DFT results

Within vdW-DF3-opt2, ordered ZrTaSe0.75S0.25 [I4mm] (on the lattice of Ti4Ta4Se3S) is found to have a density of states within about 0.4 eV of the Fermi energy of 0.497 states/eV per atom. Within DFT-LDA, Cu1 Ga1 Zr4 [I422] is found to have a density of states within about 0.4 eV of the Fermi energy of 1.082 states/eV per atom.